DFT results

DFT (r2SCAN) predicts that Cu2NiO3 (Pmmn, No. 59) has a bulk modulus of 130 GPa.